{"compound": "InSSb₂", "space_group": "P1̄, No. 2", "system": "using the InSb₂Se cell parameters", "method": "PBEsol", "mean nearest-neighbour distance [Å]": 2.698, "avg. NN distance at the S site (3 neighbors) [Å]": 2.568}
{"compound": "B₂GaP₃", "space_group": "P3m1, No. 156", "system": "+1.6% (0001) biaxial strain, out-of-plane dimension fixed", "method": "r2SCAN", "mean nearest-neighbour distance [Å]": 2.034, "minimum first-shell distance around Ga [Å]": 2.235, "longest Ga–neighbour distance in the first coordination sphere [Å]": 2.344}
{"compound": "scandium silicide (ScSi₂)", "space_group": "P6/mmm, No. 191", "system": "using the YSi₂ cell parameters", "method": "PBEsol", "mean nearest-neighbour distance [Å]": 2.584, "avg. NN distance at the Sc site (12 neighbors) [Å]": 3.051}
{"compound": "Sr2NaLaIr", "space_group": "P4/mmm", "system": "on the lattice of Sr2CaLaIr", "method": "r2SCAN", "mean nearest-neighbour distance [Å]": 3.133, "avg. NN distance at the Na site (12 neighbors) [Å]": 4.161}
{"compound": "barium nickel oxide (BaNiO₃)", "space_group": "P6₃mc, No. 186", "system": "+2% (0001) biaxial strain, out-of-plane dimension fixed", "method": "PBEsol", "mean nearest-neighbour distance [Å]": 2.058, "minimum first-shell distance around O [Å]": 1.869, "longest O–neighbour distance in the first coordination sphere [Å]": 1.874}
{"compound": "Ba₅SSeTe₃", "space_group": "Cm, No. 8", "system": "strained +3.6% in shear between [001] and [010]", "method": "HSE06", "mean nearest-neighbour distance [Å]": 3.312, "minimum first-shell distance around Ba [Å]": 3.211, "longest Ba–neighbour distance in the first coordination sphere [Å]": 3.564}
{"compound": "Ca₂GeSnZn₂", "space_group": "P6̄m2, No. 187", "system": "using the Sr₂Zn₂GeSn cell parameters", "method": "PBEsol", "mean nearest-neighbour distance [Å]": 2.830, "avg. NN distance at the Ca site (12 neighbors) [Å]": 3.404}
{"compound": "W-Ta compound W₅Ta₄", "space_group": "C2/m, No. 12", "system": "using the W₅Mo₄ cell parameters", "method": "r2SCAN", "mean nearest-neighbour distance [Å]": 2.712, "avg. NN distance at the Ta site (8 neighbors) [Å]": 2.753}
{"compound": "Al₅AsSb₄", "space_group": "R3m, No. 160", "system": "-2.4% (0001) biaxial strain, out-of-plane dimension fixed", "method": "r2SCAN", "mean nearest-neighbour distance [Å]": 2.568, "minimum first-shell distance around Al [Å]": 2.448, "longest Al–neighbour distance in the first coordination sphere [Å]": 2.648}
{"compound": "calcium gold arsenide (Ca₂AuAs)", "space_group": "R3m, No. 160", "system": "using the Ba₂AuAs cell parameters", "method": "r2SCAN", "mean nearest-neighbour distance [Å]": 3.064}
{"compound": "HfZrCuZn", "space_group": "P4mm", "system": "on the lattice of HfZrPdZn", "method": "r2SCAN", "mean nearest-neighbour distance [Å]": 2.828, "avg. NN distance at the Cu site (14 neighbors) [Å]": 3.053}
{"compound": "Ba-Au-In compound Ba₂AuIn₃", "space_group": "Cm, No. 8", "system": "+3% (001) biaxial strain, out-of-plane dimension fixed", "method": "r2SCAN", "mean nearest-neighbour distance [Å]": 3.189, "minimum first-shell distance around In [Å]": 2.956, "longest In–neighbour distance in the first coordination sphere [Å]": 3.356}
{"compound": "ScInZnSe3", "space_group": "Cmcm", "system": "+2% biaxial strain in the (010) plane, other dimensions held", "method": "r2SCAN", "mean nearest-neighbour distance [Å]": 2.648, "minimum first-shell distance around Se [Å]": 2.428, "longest Se–neighbour distance in the first coordination sphere [Å]": 2.829}
{"compound": "antiperovskite OSnSr₃", "space_group": "Pm3̄m, No. 221", "system": "ε = +1.6% along [001], all other strain components zero", "method": "r2SCAN", "mean nearest-neighbour distance [Å]": 2.795, "minimum first-shell distance around O [Å]": 2.573, "longest O–neighbour distance in the first coordination sphere [Å]": 2.614}
{"compound": "strontium ruthenium indium oxide (Sr₂RuInO₆)", "space_group": "Fm3̄m, No. 225", "system": "using the Sr₂RuAlO₆ cell parameters", "method": "r2SCAN", "mean nearest-neighbour distance [Å]": 2.045, "avg. NN distance at the In site (6 neighbors) [Å]": 1.991}
{"compound": "GaInO₃ II", "system": "+1.6% (112̄0) biaxial strain, out-of-plane dimension fixed", "method": "r2SCAN", "mean nearest-neighbour distance [Å]": 2.012, "minimum first-shell distance around In [Å]": 2.209, "longest In–neighbour distance in the first coordination sphere [Å]": 2.227}
{"compound": "černýite (CdCu₂S₄Sn)", "system": "ε = +3.6% along [100], all other strain components zero", "method": "r2SCAN", "mean nearest-neighbour distance [Å]": 2.387, "minimum first-shell distance around Cd [Å]": 2.577, "longest Cd–neighbour distance in the first coordination sphere [Å]": 2.577}
{"compound": "Pd2CuSn4", "space_group": "R-3m", "system": "+1.6% biaxial strain in the (10-10) plane, other dimensions held", "method": "r2SCAN", "mean nearest-neighbour distance [Å]": 2.705, "minimum first-shell distance around Cu [Å]": 2.635, "longest Cu–neighbour distance in the first coordination sphere [Å]": 2.812}
{"compound": "SSe₂", "space_group": "C2, No. 5", "system": "+2.4% (010) biaxial strain, out-of-plane dimension fixed", "method": "r2SCAN+D3(BJ)", "mean nearest-neighbour distance [Å]": 2.235, "minimum first-shell distance around Se [Å]": 2.235, "longest Se–neighbour distance in the first coordination sphere [Å]": 2.393}
{"compound": "CoNiZnSn", "space_group": "I-4m2", "system": "on the lattice of CoNiZnGe", "method": "PBEsol", "mean nearest-neighbour distance [Å]": 2.482, "avg. NN distance at the Sn site (12 neighbors) [Å]": 2.551}
{"compound": "Mg-Ta-Au compound MgTaAu₂", "space_group": "P4/mmm, No. 123", "system": "using the MgTaIr₂ cell parameters", "method": "r2SCAN", "mean nearest-neighbour distance [Å]": 2.708, "avg. NN distance at the Au site (12 neighbors) [Å]": 2.828}
{"compound": "strontium zinc tin silicide (SrZn₂SnSi)", "space_group": "I4mm, No. 107", "system": "using the SrZn₂GaSi cell parameters", "method": "r2SCAN", "mean nearest-neighbour distance [Å]": 2.646, "avg. NN distance at the Sn site (5 neighbors) [Å]": 2.619}
{"compound": "rutile GeO2", "space_group": "P42/mnm", "system": "+1.5% shear strain between [001] and [100]", "method": "r2SCAN", "mean nearest-neighbour distance [Å]": 1.874, "minimum first-shell distance around Ge [Å]": 1.874, "longest Ge–neighbour distance in the first coordination sphere [Å]": 1.909}
{"compound": "Mg-Cu-Al compound MgCu₄Al", "space_group": "F4̄3m, No. 216", "system": "using the MgCu₄In cell parameters", "method": "r2SCAN", "mean nearest-neighbour distance [Å]": 2.609, "avg. NN distance at the Al site (16 neighbors) [Å]": 2.927}